First-principles data

Au2PdGa in P4/mmm
functional: DFT (r2SCAN)
unscreened plasma energy of free electrons: 6.08 eV
least unscreened plasma energy over polarisations: 5.23 eV
plasmonic quality −ε1/ε2 at 633 nm: 0.21
sunlight absorbed by an opaque piece: 40 %
daylight through a 10 nm film: 28 %
width of hyperbolic range: 0.00 eV

Sc2TiNi3 in Immm
functional: DFT (r2SCAN)
unscreened plasma energy of free electrons: 3.68 eV
least unscreened plasma energy over polarisations: 1.98 eV
lowest plasmon: 13.75 eV
sunlight absorbed by an opaque piece: 43 %
daylight through a 10 nm film: 28 %
width of hyperbolic range: 0.00 eV

Y4AsTe3 in I4/mmm
functional: r²SCAN+rVV10
unscreened plasma energy of free electrons: 4.51 eV
least unscreened plasma energy over polarisations: 2.64 eV
lowest plasmon: 1.84 eV
width of clear window above plasmon: 0.00 eV
sunlight absorbed by an opaque piece: 50 %
daylight through a 10 nm film: 76 %

Y2MnCoSi2 in P-4m2
functional: DFT (r2SCAN)
unscreened plasma energy of free electrons: 2.25 eV
least unscreened plasma energy over polarisations: 2.10 eV
lowest plasmon: 15.83 eV
sunlight absorbed by an opaque piece: 51 %
daylight through a 10 nm film: 32 %
width of hyperbolic range: 0.00 eV

Sb4As3 in R-3m
functional: r²SCAN+rVV10
unscreened plasma energy of free electrons: 2.11 eV
lowest plasmon: 16.85 eV
sunlight absorbed by an opaque piece: 36 %
daylight through a 10 nm film: 10 %
width of hyperbolic range: 0.00 eV
mean interband ε2 from 800 to 2500 nm: 49

Li2BaIn2Sn2 in R-3m
functional: DFT (r2SCAN)
unscreened plasma energy of free electrons: 1.61 eV
least unscreened plasma energy over polarisations: 1.22 eV
lowest plasmon: 11.18 eV
sunlight absorbed by an opaque piece: 48 %
daylight through a 10 nm film: 19 %
width of hyperbolic range: 0.00 eV

La3Ni3Si7 in Amm2
functional: DFT (r2SCAN)
unscreened plasma energy of free electrons: 2.94 eV
least unscreened plasma energy over polarisations: 1.56 eV
lowest plasmon: 15.55 eV
plasmonic quality −ε1/ε2 at 633 nm: 0.05
sunlight absorbed by an opaque piece: 42 %
daylight through a 10 nm film: 24 %

SrZn2Bi2 in Fmmm
functional: r²SCAN+rVV10
unscreened plasma energy of free electrons: 6.02 eV
least unscreened plasma energy over polarisations: 1.45 eV
lowest plasmon: 11.79 eV
sunlight absorbed by an opaque piece: 39 %
daylight through a 10 nm film: 22 %
width of hyperbolic range: 1.13 eV